Simulation summary

Tetrakis(dimethylamido)hafnium adsorbed on monoclinic HfO2(001) (aminated, bridging NH2: 3.8 nm⁻², bridging OH: 3.8 nm⁻²) (A = 1.06 nm² per cell) was studied in r2SCAN+rVV10 (remark: crowded by its periodic images; the slab has a lower form), where its shortest hafnium–oxygen distance, from the molecule to the surface equals 2.12 Å, its shortest nitrogen–hafnium distance, from the molecule to the surface equals 2.39 Å, its shortest hafnium–nitrogen distance, from the molecule to the surface equals 2.75 Å, its maximum Hf-N bond elongation upon adsorption equals 18 % and its sum of the Bader net atomic charges over the adsorbed molecule equals 0.00 e.
HfCl4 adsorbed on a full inhibitor layer of (dimethylamino)dimethyl(3,3,3-trifluoropropyl)silane (bound by SiMe2(C2H4CF3)(NMe2) + H* → SiC5H10F3* + C2H7N; 2.1 per nm²), less one molecule per cell, on a-SiO2 (4.1 OH/nm²) (A = 1.45 nm² per cell) was studied in r2SCAN+rVV10 (remark: one patch of a glass that a learned potential made; the slab has a lower form), where its shortest hafnium–oxygen distance, from the molecule to the surface equals 2.38 Å, its h(Hf) of the precursor above the uppermost heavy atom of the unperturbed layer equals -2.8 Å and its sum of the Bader net atomic charges over the adsorbed molecule equals -0.02 e.
Tetrakis(ethylmethylamido)hafnium adsorbed on O-precovered Mo(110) (θ = 0.5 ML, threefold hollows, 2×1 structure) (A = 1.12 nm² per cell) was studied in r2SCAN+rVV10 (remark: crowded by its periodic images), where its shortest hafnium–oxygen distance, from the molecule to the surface equals 2.18 Å, its shortest hafnium–molybdenum distance, from the molecule to the surface equals 3.15 Å, its shortest nitrogen–molybdenum distance, from the molecule to the surface equals 2.34 Å, its maximum Hf-N bond elongation upon adsorption equals 16 % and its sum of the Bader net atomic charges over the adsorbed molecule equals 0.27 e.
Within r2SCAN+rVV10, HfCl4 adsorbed on a full inhibitor layer of acetylacetone (enol) (bound by Hacac + OH* → C5H7O2* + H2O; 2.8 per nm²), less one molecule per cell, on wurtzite CoO(0001) with 5.7 bridging OH per nm² (a model of cobalt's native oxide) (1.40 nm² cell) is found to have a shortest hafnium–oxygen distance, from the molecule to the surface of 2.01 Å, a h(Hf) of the precursor above the uppermost heavy atom of the unperturbed layer of -1.1 Å and a sum of the Bader net atomic charges over the adsorbed molecule of -0.23 e.